With DFT (LDA), we obtain for antipolar orthorhombic (Pbca) ZrO₂ doped with 3.12 cat.% Sr, charge-compensated by oxygen vacancies on 1.56% of the O sites (epitaxially strained to the (111) plane of the polar phase at -3% biaxial strain, in its own lowest-energy orientation, single Zr₃₁SrO₆₃ SQS) (remark: not checked against measurements) a min(a_pc, b_pc, c_pc) of 4.951 angstrom, an intermediate pseudocubic lattice parameter of 5.011 angstrom and a pseudocubic long-axis length of 5.159 angstrom.

Calculations on tetragonal (P42/nmc) HfO2 with Y on 6.25% of the cation sites, compensating vacancies on 1.56% of the O sites and uncompensated vacancies on 1.56% of the O sites (stress-free, one quasi-random Hf30Y2O62 cell) with DFT (LDA) (remark: not checked against measurements; the atoms moved further after the cell was relaxed, which leaves some stress) yield a min(a_pc, b_pc, c_pc) of 5.017 angstrom, an intermediate pseudocubic lattice parameter of 5.027 angstrom and a pseudocubic long-axis length of 5.085 angstrom.

Calculations on P42/nmc-phase ZrO₂ with 6.25% Al and 6.25% Y cation substitution, compensated by vacancies on 3.12% of the O sites (fully relaxed Zr₂₈Al₂Y₂O₆₂ supercell, one special quasi-random structure) with DFT-r2SCAN (remark: not checked against measurements) yield a min(a_pc, b_pc, c_pc) of 5.091 angstrom, an intermediate pseudocubic lattice parameter of 5.115 angstrom and a pseudocubic long-axis length of 5.162 angstrom.

With r2SCAN+rVV10, we obtain for Si-doped monoclinic HfO₂ (P21/c) with 6.25% of cation sites substituted (epitaxially strained to the (001) plane of the polar phase at +2% biaxial strain, in its own lowest-energy orientation, single Hf₃₀Si₂O₆₄ SQS) (remark: not checked against measurements) a min(a_pc, b_pc, c_pc) of 5.087 angstrom, an intermediate pseudocubic lattice parameter of 5.094 angstrom and a pseudocubic long-axis length of 5.376 angstrom.

Calculations on antipolar orthorhombic (Pbca) Hf0.5Zr0.5O2 with Ce on 12.5% of the cation sites (stress-free, one quasi-random Hf14Zr14Ce4O64 cell) with DFT-PBEsol yield a min(a_pc, b_pc, c_pc) of 5.067 angstrom, an intermediate pseudocubic lattice parameter of 5.113 angstrom and a pseudocubic long-axis length of 5.266 angstrom.

With r2SCAN+rVV10, we obtain for P21/c ZrO₂ with 9.38% of the cations replaced by Mn, charge-balanced by O vacancies at 4.69% site concentration (fully relaxed Zr₂₉Mn₃O₆₁ supercell, one special quasi-random structure) (remark: not checked against measurements) a min(a_pc, b_pc, c_pc) of 5.157 angstrom, an intermediate pseudocubic lattice parameter of 5.187 angstrom and a pseudocubic long-axis length of 5.312 angstrom.

Calculations on tetragonal (P42/nmc) ZrO2 with Ti on 18.8% of the cation sites (stress-free, one quasi-random Zr26Ti6O64 cell) with DFT (LDA) (remark: not checked against measurements; the tetragonal cell is distorted, and is tetragonal only on average) yield a min(a_pc, b_pc, c_pc) of 4.993 angstrom, an intermediate pseudocubic lattice parameter of 4.994 angstrom and a pseudocubic long-axis length of 5.143 angstrom.

Calculations on ZrO₂ (Pca2₁) doped with Ge at 6.25% of the cation sublattice (epitaxially strained to the (001) plane of the polar phase at +3% biaxial strain, in its own lowest-energy orientation, single Zr₃₀Ge₂O₆₄ SQS) with DFT-PBEsol (remark: not checked against measurements) yield a min(a_pc, b_pc, c_pc) of 4.946 angstrom, an intermediate pseudocubic lattice parameter of 5.184 angstrom and a pseudocubic long-axis length of 5.437 angstrom.

Calculations on the P42/nmc tetragonal modification of ZrO₂ (+1% biaxial strain relative to the polar phase's (001) plane, lowest-energy orientation for this phase) with DFT-PBEsol (remark: not checked against measurements) yield a min(a_pc, b_pc, c_pc) of 5.042 angstrom, an intermediate pseudocubic lattice parameter of 5.101 angstrom and a pseudocubic long-axis length of 5.309 angstrom.

With r2SCAN+rVV10, we obtain for the monoclinic P21/c phase of ZrO₂ with 12.5% substitutional Mo on the cation sublattice, compensated by vacancies on 6.25% of the same sublattice (fully relaxed Zr₂₆Mo₄O₆₄ supercell, one special quasi-random structure) (remark: not checked against measurements) a min(a_pc, b_pc, c_pc) of 5.089 angstrom, an intermediate pseudocubic lattice parameter of 5.196 angstrom and a pseudocubic long-axis length of 5.323 angstrom.

Calculations on HfO₂ (monoclinic, P21/c) (+2% biaxial strain relative to the polar phase's (111) plane, lowest-energy orientation for this phase) with r2SCAN+rVV10 (remark: not checked against measurements) yield a min(a_pc, b_pc, c_pc) of 4.931 angstrom, an intermediate pseudocubic lattice parameter of 5.094 angstrom and a pseudocubic long-axis length of 5.301 angstrom.

Calculations on the antipolar Pbca phase of HfO₂ with 12.5% cation-site Ta and 6.25% anion-site N substitution (fully relaxed Hf₂₈Ta₄O₆₀N₄ supercell, one special quasi-random structure) with r2SCAN+rVV10 (remark: not checked against measurements) yield a min(a_pc, b_pc, c_pc) of 4.975 angstrom, an intermediate pseudocubic lattice parameter of 5.042 angstrom and a pseudocubic long-axis length of 5.205 angstrom.

With DFT-r2SCAN, we obtain for antipolar orthorhombic (Pbca) ZrO₂ doped with 3.12 cat.% Ba, charge-compensated by oxygen vacancies on 1.56% of the O sites (epitaxially strained to the (111) plane of the polar phase at +2% biaxial strain, in its own lowest-energy orientation, single Zr₃₁BaO₆₃ SQS) (remark: not checked against measurements) a min(a_pc, b_pc, c_pc) of 5.113 angstrom, an intermediate pseudocubic lattice parameter of 5.168 angstrom and a pseudocubic long-axis length of 5.341 angstrom.

Calculations on polar orthorhombic Hf₀.₅Zr₀.₅O₂ (space group 29) with cation-site Sc at 6.25% and compensating O vacancies on 1.56% of the O sublattice (epitaxially strained to the (111) plane of the polar phase at +1% biaxial strain, in its own lowest-energy orientation, single Hf₁₅Zr₁₅Sc₂O₆₃ SQS) with r2SCAN+rVV10 (remark: not checked against measurements) yield a min(a_pc, b_pc, c_pc) of 5.056 angstrom, an intermediate pseudocubic lattice parameter of 5.097 angstrom and a pseudocubic long-axis length of 5.260 angstrom.

Calculations on monoclinic (P21/c) ZrO2 with Sm on 6.25% of the cation sites and compensating vacancies on 1.56% of the O sites (stress-free, one quasi-random Zr30Sm2O63 cell) with r2SCAN+rVV10 (remark: not checked against measurements) yield a min(a_pc, b_pc, c_pc) of 5.178 angstrom, an intermediate pseudocubic lattice parameter of 5.236 angstrom and a pseudocubic long-axis length of 5.337 angstrom.

With DFT-r2SCAN, we obtain for HfO₂ with the monoclinic P21/c structure and dual cation substitution by La (3.12%) and Ta (3.12%) (fully relaxed Hf₃₀LaTaO₆₄ supercell, one special quasi-random structure) (remark: not checked against measurements) a min(a_pc, b_pc, c_pc) of 5.132 angstrom, an intermediate pseudocubic lattice parameter of 5.197 angstrom and a pseudocubic long-axis length of 5.305 angstrom.